First-principles data

According to MACE-MPA-0 (machine-learned potential), TaMoPt2 (space group Pmm2) has a lowest zone-center optical phonon frequency (negative if imaginary) of 56.77 cm-1.
Experiment gives Ba0.5Sr0.5TiO3 (alloy, Pm-3m) an optical gap of 3.96 eV (film). At the GW (G₀W₀@PBE) level, tetragonal BST50 (BaSrTi<sub>2</sub>O<sub>6</sub>) (space group P4mm) shows a calculated energy gap of 3.35 eV.
When unstrained LiAlO2 (α, NaHF2 type, R-3m) is measured, a = 2.801, c = 14.214 Å. When unstrained LiAlO2 (α, R-3m) is measured, the density is 3.4 g/cm³ (theoretical density). According to PBEsol, layered α-lithium aluminum oxide (-2.4% biaxial strain parallel to (0001)) has an a of 2.736 angstrom, a c of 14.27 angstrom, a ρ of 3.549 g cm⁻³, an avg. NN distance r<sub>NN</sub> of 1.935 angstrom, a shortest Li–neighbor distance in the first coordination shell of 2.072 angstrom and a first-shell Li bond distance (max.) of 2.072 angstrom.
As measured, Si (Fd-3m) has a bulk modulus of 99 GPa (experimental reference value). At the WC level, hexagonal diamond silicon shows a bulk modulus B of 94 GPa.
According to PBEsol, cubic LiPtSi (space group F-43m) (+1% biaxial strain parallel to (001)) (remark: without LO-TO splitting) has an ω<sub>max</sub>(Γ) of 440 cm-1.
In experiments on Bi (R-3m), the bulk modulus is 31.5 GPa (300 K). At the PBEsol level, Bi (space group Im-3m) shows a bulk modulus B of 62 GPa.
At the HSE06 level, tetragonal GeSiC<sub>2</sub> (space group P-4m2) shows a calculated energy gap of 2.35 eV.
According to r²SCAN, hexagonal HS (space group P6<sub>3</sub>mc) (remark: doubtful: it includes the strain energy of another functional's geometry) has an energy relative to the P41212 phase of 441.0 meV atom⁻¹.